We ran PBE+rVV10L on a nanosheet of TiSe2 (in the TiS2 lattice) and found that its CBM depth below vacuum is 5.53 eV.

When a nanosheet of WS2 (biaxial strain ε∥ = +2%) is calculated with WC, the CBM depth below vacuum is 4.18 eV.

We ran HSEsol on a nanosheet of TiPt2Se3S3 (in the SnPt2Se3S3 lattice) (remark: doubtful) and found that its CBM depth below vacuum is 5.14 eV.

When a nanosheet of ordered ZrS1.5Se0.5 is calculated with DFT-HSE06, the CBM depth below vacuum is 5.01 eV.

We ran HSE06@PBE on a nanosheet of ordered GaSe0.5S0.5 (remark: doubtful) and found that its CBM depth below vacuum is 3.54 eV.

When a sheet of SnSc2Se2Te2 is calculated with rVV10 (remark: doubtful), the CBM depth below vacuum is 5.12 eV.

We ran HSEsol on a nanosheet of SbSBr and found that its CBM depth below vacuum is 5.35 eV.

When a nanosheet of TiPt2S2Se4 (uniaxially strained by -1% along a shortest lattice vector) is calculated with DFT-PBE (remark: doubtful), the CBM depth below vacuum is 4.88 eV.

We ran DFT-r2SCAN on a nanosheet of SnS2 (biaxial strain ε∥ = +1.5%) and found that its CBM depth below vacuum is 5.23 eV.

We ran DFT-r2SCAN on a sheet of Zr3Se4S2 and found that its CBM depth below vacuum is 5.20 eV.

We ran PBE+D3 on a nanosheet of Bi2STe2 (remark: doubtful) and found that its CBM depth below vacuum is 5.05 eV.

When a nanosheet of ordered Ge0.5Sn0.5I2 (biaxial strain ε∥ = +1.5%) is calculated with DFT-r2SCAN, the CBM depth below vacuum is 4.04 eV.

We ran DFT-HSE06 on a sheet of CrGaS2I2 and found that its CBM depth below vacuum is 4.68 eV.

We ran HSE06@PBE on a nanosheet of HfSSe and found that its CBM depth below vacuum is 4.61 eV.

When a nanosheet of Ge2PBr (uniaxially strained by -1.2% along a shortest lattice vector) is calculated with HSE06@PBE, the CBM depth below vacuum is 4.07 eV.

We ran r2SCAN+rVV10 on a nanosheet of ordered Ta0.5Nb0.5SeSI2 and found that its CBM depth below vacuum is 3.70 eV.

We ran DFT-r2SCAN on a nanosheet of BiSbSe3 (remark: doubtful) and found that its CBM depth below vacuum is 4.94 eV.

We ran RPBE on a nanosheet of WTe2 (uniaxial ΔL/L0 = -0.8% along the in-plane direction orthogonal to a shortest lattice vector) and found that its CBM depth below vacuum is 3.28 eV.

We ran HSE06+D3(BJ) on a sheet of GeAsSe (+2% biaxial strain in its plane) and found that its CBM depth below vacuum is 3.63 eV.

When a nanosheet of BiTeI (biaxial strain ε∥ = -0.75%) is calculated with DFT-PBE (remark: doubtful), the CBM depth below vacuum is 4.05 eV.

We ran DFT-r2SCAN on a sheet of WSeTe (remark: doubtful) and found that its CBM depth below vacuum is 3.09 eV.

We ran DFT (LDA) on a nanosheet of Sb2SeTe2 (biaxial strain ε∥ = +3%) (remark: doubtful) and found that its CBM depth below vacuum is 5.29 eV.

When a sheet of Sn4SeS7 is calculated with rVV10 (remark: doubtful), the CBM depth below vacuum is 5.45 eV.

When a nanosheet of ordered SnS0.5Se0.5 is calculated with DFT (LDA), the CBM depth below vacuum is 3.58 eV.